Computed values

## CaNi2Cu (space group R-3m)
r2SCAN results
average Bader volume of Ca: 12.6 Å3
average Bader volume of Ni: 15.5 Å3
average Bader volume of Cu: 14.5 Å3

## Sr2Pt3ZnAs4 (space group P-4m2)
r2SCAN results
average Bader volume of Sr: 18.0 Å3
average Bader volume of Pt: 23.4 Å3
average Bader volume of Zn: 14.9 Å3
average Bader volume of As: 20.0 Å3

## LaMgZnGa2 (space group I-4m2, no. 119)
r2SCAN results
average Bader volume of La: 24.1 Å3
average Bader volume of Mg: 6.8 Å3
average Bader volume of Zn: 20.8 Å3
average Bader volume of Ga: 26.7 Å3

## RhIrAl2 (space group Fm-3m)
r2SCAN results
average Bader volume of Rh: 19.6 Å3
average Bader volume of Ir: 24.7 Å3
average Bader volume of Al: 4.5 Å3